Q: What does r2SCAN with the gap of HSE06, with independent particles give for TiZr3Ge4O12 (Pm, #6)?
A: The maximum refractive index over all polarization directions at a wavelength of 633 nm is 2.27.

Q: What does r2SCAN+rVV10, with independent particles give for rock-salt MgS (Fm-3m, #225) (gap: own, wavelength: 633, height: 127)?
A: The maximum refractive index over all polarization directions at a wavelength of 633 nm is 2.35.

Task: estimate the r2SCAN with the gap of HSE06, with independent particles result for wolframite TaInO4 (P2/c, #13).
Answer: maximum refractive index over all polarization directions at a wavelength of 633 nm 2.13

Task: estimate the r2SCAN with the gap of HSE06, with independent particles result for trirutile-type Ta2MgO6.
Answer: maximum refractive index over all polarization directions at a wavelength of 633 nm 2.20

Q: What does r2SCAN, with independent particles give for Sn7Ti3O20 (Cmmm, #65) (gap: own, wavelength: 633, height: 127)?
A: The maximum refractive index over all polarization directions at a wavelength of 633 nm is 2.37.

Task: estimate the r2SCAN with the gap of HSE06, with independent particles result for tetragonal TaNaO3.
Answer: maximum refractive index over all polarization directions at a wavelength of 633 nm 2.12

Q: What does r2SCAN with the gap of HSE06, with independent particles give for TiZr3Pb4O12 (Pm, #6)?
A: The maximum refractive index over all polarization directions at a wavelength of 633 nm is 2.41.

Task: estimate the r2SCAN with the gap of HSE06, with independent particles result for SnLiBr3 (R3c, #161).
Answer: maximum refractive index over all polarization directions at a wavelength of 633 nm 2.15